Calculated properties

- In-on-Hf substitutional defect near the amorphous HfO2/amorphous In3GaZn2O8 heterointerface, 5.7 Å into the amorphous HfO2 from interface 1, at a site bonded to 6 O: TASK (remark: one site in one model; one charge is only metastable; the same calculation in HSE06 missed its lab check) 0/-1 CTL referenced to the VBM of amorphous In3GaZn2O8 -1.06 eV